Simulation summary

| compound | system | method | remark | height h of H above the top atoms of the bare surface [Å] | H displacement from the ideal lattice site [Å] | minimum H–Rh interatomic distance [Å] | Bader charge of the hydrogen atom [e] | largest atomic displacement in the host lattice [Å] |
|---|---|---|---|---|---|---|---|---|
| (100) face of rhodium with one hydrogen atom incorporated substitutionally in its first atomic layer | including vacancy formation, with H sitting at the side of the vacancy | rev-vdW-DF2 | metastable, as the impurity lies lower away from the site | -0.59 | 1.17 | 1.83 | -0.10 | 0.09 |